DFT results

With r2SCAN, we obtain for La on Zr's site next to Si on Zr's site in monoclinic ZrO2 (P21/c) (remark: the host may rearrange around La_Zr–Si_Zr(+1)) an E_bind for La_Zr^{0} + Si_Zr^{+1} -> (La_Zr–Si_Zr)^{+1} (energy released on pairing) of 0.90 eV.